## MgCa2P2 [No. 36]
r²SCAN results
elastic constant C44: 34.7 GPa
elastic constant C55: 44.1 GPa
elastic constant C66: 39.7 GPa

## fresnoite (TiBa2Si2O8)
r²SCAN results
remark: signs depend on the cell's orientation
piezoelectric polarisation per unit strain, e15: 1.12 C m⁻²
piezoelectric polarisation per unit strain, e31: 0.09 C m⁻²
piezoelectric polarisation per unit strain, e33: 0.65 C m⁻²

## Hg3CdS4 [I-42m]
r²SCAN+rVV10 results
single-axis rms displacement u_rms (Hg, 298 K): 0.199 Å
single-axis rms displacement u_rms (Cd, 298 K): 0.149 Å
single-axis rms displacement u_rms (S, 298 K): 0.140 Å

## Ag2BaSiSe4 [No. 23]
r²SCAN with spin–orbit coupling results
remark: The undoped crystal's own electrons and holes change the coefficient by 10 μV/K or more up to 10¹⁸ per cm³ at 900 K, and the second set's often at heavier doping and lower temperature too. Those values hang on the gap, and on giving electrons and holes the same relaxation time. r2SCAN usually makes a gap too narrow. HSE06 gives these bands a gap of 1.23 eV
σ/τ (undoped, 600 K): 0.0015 ×10¹⁸ per Ω m s
σ/τ (undoped, 900 K): 0.031 ×10¹⁸ per Ω m s